First-principles data

With DFT (r2SCAN), we obtain for intermetallic UNi2In (Fm-3m) an unscreened intraband plasma energy of 3.13 eV, an energy of the lowest-lying plasmon of 14.33 eV, a plasmonic FOM (−Re ε/Im ε) at 633 nm of 0.01, a solar absorptance α_s (opaque) of 41 %, a light transmittance τ_v of a 10 nm layer of 25 % and a mean ε2 over 800–2500 nm (interband only, no Drude term) of 45.

Calculations on intermetallic LaNiRhGa (R3m) with DFT (r2SCAN) yield an unscreened intraband plasma energy of 3.93 eV, an unscreened plasma energy (minimum over polarisation directions) of 3.01 eV, an energy of the lowest-lying plasmon of 12.23 eV, a solar absorptance α_s (opaque) of 40 %, a light transmittance τ_v of a 10 nm layer of 23 % and a width of the photon-energy range with hyperbolic dispersion of 0.00 eV.

Calculations on magnesium platinum germanide (Mg2Pt3Ge) (R-3m) with DFT (r2SCAN) yield an unscreened intraband plasma energy of 4.19 eV, an unscreened plasma energy (minimum over polarisation directions) of 2.98 eV, an energy of the lowest-lying plasmon of 16.28 eV, a plasmonic FOM (−Re ε/Im ε) at 633 nm of 0.23, a solar absorptance α_s (opaque) of 39 % and a light transmittance τ_v of a 10 nm layer of 21 %.

Calculations on intermetallic SrLaPdPt (Amm2) with DFT (r2SCAN) yield an unscreened intraband plasma energy of 3.90 eV, an unscreened plasma energy (minimum over polarisation directions) of 3.46 eV, an energy of the lowest-lying plasmon of 10.14 eV, a solar absorptance α_s (opaque) of 50 %, a light transmittance τ_v of a 10 nm layer of 35 % and a width of the photon-energy range with hyperbolic dispersion of 0.00 eV.

Calculations on intermetallic Th7Ir3 (P63mc) with DFT (r2SCAN) yield an unscreened intraband plasma energy of 2.00 eV, an unscreened plasma energy (minimum over polarisation directions) of 1.91 eV, an energy of the lowest-lying plasmon of 13.38 eV, a plasmonic FOM (−Re ε/Im ε) at 633 nm of 0.65, a solar absorptance α_s (opaque) of 30 % and a light transmittance τ_v of a 10 nm layer of 22 %.

Calculations on Sc8CP3S3 (R-3m) with DFT (r2SCAN) yield an unscreened intraband plasma energy of 3.14 eV, an unscreened plasma energy (minimum over polarisation directions) of 2.93 eV, an energy of the lowest-lying plasmon of 18.05 eV, a solar absorptance α_s (opaque) of 60 %, a light transmittance τ_v of a 10 nm layer of 57 % and a width of the photon-energy range with hyperbolic dispersion of 0.00 eV.

Calculations on yttrium iridium zinc silicide (Y2Ir3ZnSi4) (P-4m2) with DFT (r2SCAN) yield an unscreened intraband plasma energy of 4.31 eV, an unscreened plasma energy (minimum over polarisation directions) of 2.73 eV, an energy of the lowest-lying plasmon of 18.59 eV, a plasmonic FOM (−Re ε/Im ε) at 633 nm of 0.45, a solar absorptance α_s (opaque) of 40 % and a light transmittance τ_v of a 10 nm layer of 36 %.

Calculations on Zr2CrPd (P4/mmm) with DFT (r2SCAN) yield an unscreened intraband plasma energy of 4.67 eV, an energy of the lowest-lying plasmon of 12.81 eV, a plasmonic FOM (−Re ε/Im ε) at 633 nm of 0.02, a solar absorptance α_s (opaque) of 41 %, a light transmittance τ_v of a 10 nm layer of 22 % and a width of the photon-energy range with hyperbolic dispersion of 0.00 eV.

Calculations on intermetallic Nb7Ir6 (R-3m) with DFT (r2SCAN) yield an unscreened intraband plasma energy of 2.88 eV, an unscreened plasma energy (minimum over polarisation directions) of 2.74 eV, an energy of the lowest-lying plasmon of 15.99 eV, a solar absorptance α_s (opaque) of 37 %, a light transmittance τ_v of a 10 nm layer of 14 % and a width of the photon-energy range with hyperbolic dispersion of 0.00 eV.

With DFT (r2SCAN), we obtain for intermetallic NiPdCuSn (I-4m2) an unscreened intraband plasma energy of 6.65 eV, an unscreened plasma energy (minimum over polarisation directions) of 5.80 eV, an energy of the lowest-lying plasmon of 15.50 eV, a plasmonic FOM (−Re ε/Im ε) at 633 nm of 0.26, a solar absorptance α_s (opaque) of 37 % and a light transmittance τ_v of a 10 nm layer of 31 %.

Calculations on Pd8Al2Se (C2/m) with DFT (r2SCAN) yield an unscreened intraband plasma energy of 3.82 eV, an unscreened plasma energy (minimum over polarisation directions) of 3.13 eV, an energy of the lowest-lying plasmon of 17.04 eV, a plasmonic FOM (−Re ε/Im ε) at 633 nm of 0.12, a solar absorptance α_s (opaque) of 42 % and a light transmittance τ_v of a 10 nm layer of 27 %.

With DFT (r2SCAN), we obtain for intermetallic CeCoAl (C2/m) an unscreened intraband plasma energy of 1.89 eV, an unscreened plasma energy (minimum over polarisation directions) of 1.71 eV, an energy of the lowest-lying plasmon of 15.82 eV, a solar absorptance α_s (opaque) of 48 %, a light transmittance τ_v of a 10 nm layer of 22 % and a width of the photon-energy range with hyperbolic dispersion of 0.00 eV.

With DFT (r2SCAN), we obtain for intermetallic Zr3Zn5 (Cmmm) an unscreened intraband plasma energy of 3.57 eV, an unscreened plasma energy (minimum over polarisation directions) of 3.34 eV, an energy of the lowest-lying plasmon of 14.97 eV, a solar absorptance α_s (opaque) of 45 %, a light transmittance τ_v of a 10 nm layer of 22 % and a width of the photon-energy range with hyperbolic dispersion of 0.00 eV.

Calculations on intermetallic Zr5CuIn4 (P4/mmm) with DFT (r2SCAN) yield an unscreened intraband plasma energy of 3.71 eV, an unscreened plasma energy (minimum over polarisation directions) of 2.07 eV, an energy of the lowest-lying plasmon of 14.22 eV, a solar absorptance α_s (opaque) of 45 %, a light transmittance τ_v of a 10 nm layer of 29 % and a width of the photon-energy range with hyperbolic dispersion of 0.00 eV.

With DFT (r2SCAN), we obtain for scandium platinum germanide (ScPtGe) (P-62m) an unscreened intraband plasma energy of 3.00 eV, an unscreened plasma energy (minimum over polarisation directions) of 1.93 eV, an energy of the lowest-lying plasmon of 16.17 eV, a solar absorptance α_s (opaque) of 49 %, a light transmittance τ_v of a 10 nm layer of 23 % and a width of the photon-energy range with hyperbolic dispersion of 0.09 eV.

Calculations on intermetallic ScCu2Ga (P63/mmc) with DFT (r2SCAN) yield an unscreened intraband plasma energy of 4.58 eV, an unscreened plasma energy (minimum over polarisation directions) of 3.40 eV, an energy of the lowest-lying plasmon of 13.89 eV, a solar absorptance α_s (opaque) of 44 %, a light transmittance τ_v of a 10 nm layer of 29 % and a width of the photon-energy range with hyperbolic dispersion of 0.00 eV.

Calculations on intermetallic SrPd5Ag7 (Imm2) with DFT (r2SCAN) yield an unscreened intraband plasma energy of 4.33 eV, an unscreened plasma energy (minimum over polarisation directions) of 4.05 eV, an energy of the lowest-lying plasmon of 7.52 eV, a plasmonic FOM (−Re ε/Im ε) at 633 nm of 0.44, a solar absorptance α_s (opaque) of 36 % and a light transmittance τ_v of a 10 nm layer of 34 %.

With DFT (r2SCAN), we obtain for intermetallic Sr2Cu2ZnAl (Ibam) an unscreened intraband plasma energy of 4.35 eV, an unscreened plasma energy (minimum over polarisation directions) of 2.79 eV, an energy of the lowest-lying plasmon of 11.03 eV, a plasmonic FOM (−Re ε/Im ε) at 633 nm of 1.1, a solar absorptance α_s (opaque) of 30 % and a light transmittance τ_v of a 10 nm layer of 39 %.

With DFT (r2SCAN), we obtain for barium tin tantalum oxide (Ba2SnTaO6) (I4/m) an unscreened intraband plasma energy of 2.82 eV, an energy of the lowest-lying plasmon of 1.24 eV, an interband transition threshold of 3.78 eV, a width of the transparent region above the plasmon frequency of 2.54 eV, a solar absorptance α_s (opaque) of 75 % and a light transmittance τ_v of a 10 nm layer of 96 %.

With DFT (r2SCAN), we obtain for Sc3RuGaAl2Ge2 (Amm2) an unscreened intraband plasma energy of 2.04 eV, an unscreened plasma energy (minimum over polarisation directions) of 1.78 eV, an energy of the lowest-lying plasmon of 16.24 eV, a solar absorptance α_s (opaque) of 50 %, a light transmittance τ_v of a 10 nm layer of 23 % and a width of the photon-energy range with hyperbolic dispersion of 0.00 eV.

With DFT (r2SCAN), we obtain for strontium gold gallium germanide (Sr3AuGa3Ge2) (P-62m) an unscreened intraband plasma energy of 2.91 eV, an unscreened plasma energy (minimum over polarisation directions) of 2.60 eV, an energy of the lowest-lying plasmon of 12.99 eV, a plasmonic FOM (−Re ε/Im ε) at 633 nm of 0.11, a solar absorptance α_s (opaque) of 42 % and a light transmittance τ_v of a 10 nm layer of 18 %.

With DFT (r2SCAN), we obtain for rhodium iridium indium boride (Rh2IrInB) (P4/mmm) an unscreened intraband plasma energy of 3.52 eV, an unscreened plasma energy (minimum over polarisation directions) of 3.41 eV, an energy of the lowest-lying plasmon of 17.63 eV, a solar absorptance α_s (opaque) of 45 %, a light transmittance τ_v of a 10 nm layer of 16 % and a width of the photon-energy range with hyperbolic dispersion of 0.00 eV.

With r2SCAN+rVV10, we obtain for Au3Bi4 (C2/m) an unscreened intraband plasma energy of 6.60 eV, an unscreened plasma energy (minimum over polarisation directions) of 6.09 eV, an energy of the lowest-lying plasmon of 10.66 eV, a plasmonic FOM (−Re ε/Im ε) at 633 nm of 1.0, a solar absorptance α_s (opaque) of 19 % and a light transmittance τ_v of a 10 nm layer of 16 %.

Calculations on intermetallic V2Co3Rh3 (Pmmm) with DFT (r2SCAN) yield an unscreened intraband plasma energy of 4.08 eV, an unscreened plasma energy (minimum over polarisation directions) of 3.82 eV, an energy of the lowest-lying plasmon of 10.71 eV, a plasmonic FOM (−Re ε/Im ε) at 633 nm of 0.07, a solar absorptance α_s (opaque) of 33 % and a light transmittance τ_v of a 10 nm layer of 8 %.